Calculated properties

compound  symmetry  system  method  remark  result
HF/m-HfO2(-111) at a coverage of 3.1 HF per nm², starting from the clean surface  -  removal of one surface atom as H2O(g), simulation cell with a 1.31 nm² cross-section parallel to the surface  HSE06//r²SCAN+rVV10  not checked against measurements; a rebuilt layer, which a real surface needn't reach; an upper bound  lowest-energy removal cost among the sites examined, any ligands taken off the surface 1.42 eV
amorphous SiO2 with 4.1 OH per nm²  -  reaction O-H* + WCl5 → O-WCl4* + HCl at a full inhibitor layer of acetic acid (bound by AcOH + OH* → C2H3O2* + H2O; 3.4 per nm²), less one molecule per cell,, 1.45 nm² cell, gas at 10 Pa  transition-state theory on HSE06-D3(BJ)//r²SCAN+rVV10  not checked against measurements; an unconfirmed saddle; one patch of a glass that a learned potential made; the slab has a lower form; with estimated vibrations  Arrhenius parameter E_a for the rate constant from the adsorbed state at 400 °C 1.30 eV; log10[k(400 °C)/s⁻¹] for the adsorbed precursor state reacting 3.5; log10 of the reaction probability at 400 °C -4.9
InGaZnO4  P2/m  O_i-O_i complex, row-type Ga/Zn arrangement, net charge: -2, defect symmetry: C1  r²SCAN  the structure may be metastable in r2SCAN; may depend on the cell's size and k-points  O–O bond length at the defect 1.499 Å; ⟨d(O–Ga)⟩ over 2 Ga neighbours of the defect O closest to Ga 1.844 Å; total magnetic moment (spin contribution) 0 μB
the reaction Ru(CH2CHCHCH2)(PhEt)* + O* → Ru(cyclo[C(CH2CH2)CHCHCHCHCH])(CH2CHCHCH2)* + OH* on Ru(10-15)  -  PhEt: ethylbenzene  r²SCAN+rVV10//rev-vdW-DF2  the same calculation in rev-vdW-DF2 missed its lab check; only an estimate, as no saddle converged; further bonds break past the saddle  barrier height from the separately adsorbed reactants 1.83 eV